IrMoSi [No. 62], neutral Mo antisite on the Ir site ($\mathrm{Mo_{Ir}}$), 24-atom supercell, referenced to the pure elements
functional: PBEsol
formation energy: 1.46 eV

In3Te4 [R-3m], Sr substituting for In (site 1 of 2), 1 in 12
functional: rVV10
a: 4.422 Å
lattice constant c: 40.68 Å
mean dopant-site bond length (CN = 6): 3.273 Å
per-atom volume change ΔV/V$_0$: 1.395 %

HgZn$_3$Se$_2$Te$_2$ [No. 8]
functional: r2SCANh
remark: doubtful: it includes the strain energy of another functional's geometry
excess enthalpy over a mechanical mixture of I$\bar{4}$2m Hg$_2$SeTe and I$\bar{4}$2m Zn$_2$SeTe: 9.106 meV atom⁻¹

InGa3S4 [R3m], neutral In-on-S antisite (site 2 of 4), 32-atom cell
functional: PBEsol+D3
remark: doubtful: the moment doesn't fit the electron count, so bands are partly filled on this k-mesh
net magnetic moment of the simulation cell (spin only): 0.571 μ_B
largest local spin magnetic moment μ$_{spin}$: 0.103 μ_B

HgCd$_2$SeTe$_2$ [No. 5], neutral Hg antisite on the Te site ($\mathrm{Hg_{Te}}$), 24-site supercell
functional: PBEsol
mean outward relaxation of the nearest neighbours around the defect: 0.083 Å
maximum host-atom displacement: 0.501 Å

La$_2$OSe$_2$ [No. 36], (110) facet, 16.1 Å slab
functional: HISS
E$_{vac}$ − E$_{VBM}$: 5.71 eV

SnCu$_4$Sc [No. 216], Co dopant on a Cu site ($\mathrm{Co_{Cu}}$), sublattice concentration 1/16
functional: r2SCAN
DOS within ~0.4 eV of E$_F$: 0.455 states/eV per atom

CrRb$_2$H$_5$ [No. 123], Cd dopant on a Cr site ($\mathrm{Cd_{Cr}}$), sublattice concentration 1/4
functional: HSE06
remark: not the ground state
calculated largest gap near E$_F$: 1.545 eV
calculated energy of the lowest unoccupied state relative to the highest occupied state: 1.545 eV
net magnetic moment of the simulation cell (spin only): 10 μ_B
largest local spin magnetic moment μ$_{spin}$: 2.432 μ_B

Bi$_2$Ti$_6$P [No. 189], (10$\bar{1}$0) facet, 6.3 Å slab
functional: HSE06
vacuum work function: 3.83 eV

Al$_2$AuZr [No. 63], (001) facet, 13.4 Å slab
functional: AM05
remark: doubtful: it includes the strain energy of another functional's geometry
E$_{surf}$: 1.89 J/m^2

SnGeSe$_4$ [No. 15], nanosheet, 2L
functional: HSE06+D3
E$_{vac}$ − E$_{VBM}$: 6.33 eV

cubic calcium metasilicate perovskite [No. 221], Co dopant on a Ca site ($\mathrm{Co_{Ca}}$), sublattice concentration 1/7
functional: r2SCAN+rVV10
remark: doubtful: the cell's symmetry or starting geometry may have kept it from a lower structure
calculated largest gap near E$_F$: 2.729 eV
calculated energy of the lowest unoccupied state relative to the highest occupied state: 1.926 eV